First-principles data

According to LDA, a (10-10) thin film of Al3Pt2 (about 11 Å thick) has a density of states within about 0.2 eV of the Fermi energy of 0.289 states/eV per atom.
At the MACE-MPA-0 (machine-learned potential) level, ZnCdO2 (P3m1, #156) shows a Voigt–Reuss–Hill shear modulus of 26.45 GPa, a Hill-averaged Young's modulus of 73.26 GPa, an elastic constant C11 of 138.7 GPa, an elastic constant C12 of 83.03 GPa, an elastic constant C13 of 83.84 GPa and an elastic constant C33 of 181.1 GPa.
According to PET-MAD-S 1.6+D3(BJ) (machine-learned potential), a neutral Te-on-Se antisite in WSeTe (P63mc) (24-atom cell, from the pure elements) has an energy of formation of 0.78 eV.
According to LDA, Co2ScSi2 (I4/mmm, #139) has a density of states within about 0.2 eV of the Fermi energy of 0.528 states/eV per atom.